formula & space group & case & theory & remark & result \\
\hline
Ba2TiRuO6 & No. 123 & -1.5% biaxial strain in the (001) plane & DFT (PBE) & doubtful & maximum site-projected spin moment 0.033 μB \\
GdWC2 & Pnma & - & PBE+U & - & maximum site-projected spin moment 6.880 μB \\
BaSr2CrO5 & No. 140 & - & PBE+U & - & maximum site-projected spin moment 1.930 μB \\
zircon-type GdVO4 & - & -2% biaxial strain in the (110) plane & DFT (PBE) & - & maximum site-projected spin moment 6.777 μB; E(ε) − E(0) 6.224 meV/atom; mean in-plane stress σ_∥ (positive = tensile) -3.438 GPa \\
L12 Ni3Si & - & on the lattice of Ni3Ge & DFT (PBE) & - & maximum site-projected spin moment 0.000 μB; ν_VRH 0.271; v_L (polycrystal) 6.024 km/s; transverse acoustic velocity v_T in polycrystalline form 3.376 km/s; elastic Debye temperature θ_D 496.2 K \\
Ba2CoSe2O6Cl2 & Pnnm & -1.5% uniaxial strain along [010], other dimensions held & DFT (PBEsol) & - & maximum site-projected spin moment 2.537 μB; E(ε) − E(0) 0.981 meV/atom; σ (uniaxial, tension positive) -0.970 GPa \\
TaW2ReS8 & No. 187 & - & PBE+D3(BJ) & doubtful & maximum site-projected spin moment 0.473 μB \\
Ta7Mn6Si8 & No. 10 & - & DFT (PBE) & - & maximum site-projected spin moment 1.820 μB \\